{"compound": "Cu2FeF6", "space_group": "Pnnn", "method": "r²SCAN+U", "site magnetic moment (max.) [μB]": 3.53, "net magnetization [T]": 0.41}
{"compound": "Gd2MgO4", "space_group": "P63/mmc", "method": "DFT-r2SCAN", "site magnetic moment (max.) [μB]": 6.82, "net magnetization [T]": 0.00, "min(E_non-FM) − EFM [meV per magnetic atom]": -4}
{"compound": "Co3Be", "space_group": "P4/mmm", "method": "DFT-r2SCAN", "site magnetic moment (max.) [μB]": 2.12, "net magnetization [T]": 1.45, "abs(P(EF)) [%]": 52, "min(E_non-FM) − EFM [meV per magnetic atom]": 8.9}
{"compound": "AuCr2SbO4", "space_group": "P3", "method": "r²SCAN+U+rVV10", "site magnetic moment (max.) [μB]": 2.42, "net magnetization [T]": 0.00, "abs(P(EF)) [%]": 3, "min(E_non-FM) − EFM [meV per magnetic atom]": -59}
{"compound": "CmPS3", "space_group": "P21/c", "method": "r²SCAN+rVV10", "site magnetic moment (max.) [μB]": 6.68, "net magnetization [T]": 0.00, "min(E_non-FM) − EFM [meV per magnetic atom]": -2}
{"compound": "NbMn3Ru5", "space_group": "R3", "method": "DFT-r2SCAN", "site magnetic moment (max.) [μB]": 3.64, "net magnetization [T]": 0.32, "abs(P(EF)) [%]": 10, "min(E_non-FM) − EFM [meV per magnetic atom]": -144.6}
{"compound": "Sr3TaO5", "space_group": "Cm", "method": "DFT-r2SCAN", "remark": "the magnetic order is undecided", "site magnetic moment (max.) [μB]": 0.08, "net magnetization [T]": 0.08}
{"compound": "V3Co3GaGe2", "space_group": "P-62m", "method": "DFT-r2SCAN", "site magnetic moment (max.) [μB]": 1.41, "net magnetization [T]": 0.75, "abs(P(EF)) [%]": 60, "min(E_non-FM) − EFM [meV per magnetic atom]": 32}
{"compound": "Cr2GeTe3", "space_group": "P21/m", "method": "r²SCAN+rVV10", "remark": "the magnetic order is undecided", "site magnetic moment (max.) [μB]": 3.60, "net magnetization [T]": 0.18, "abs(P(EF)) [%]": 38, "min(E_non-FM) − EFM [meV per magnetic atom]": -4}
{"compound": "Co3In2P4", "space_group": "P-4m2", "method": "r²SCAN+rVV10", "remark": "the magnetic order is undecided", "site magnetic moment (max.) [μB]": 0.90, "net magnetization [T]": 0.10, "abs(P(EF)) [%]": 26, "min(E_non-FM) − EFM [meV per magnetic atom]": 1}
{"compound": "Fe3Ti2SiO10", "space_group": "P1", "method": "r²SCAN+U", "site magnetic moment (max.) [μB]": 3.98, "net magnetization [T]": 0.00, "min(E_non-FM) − EFM [meV per magnetic atom]": -39}
{"compound": "Sr2IrO5", "space_group": "Pnma", "method": "DFT-r2SCAN", "site magnetic moment (max.) [μB]": 1.03, "net magnetization [T]": 0.00, "min(E_non-FM) − EFM [meV per magnetic atom]": -53}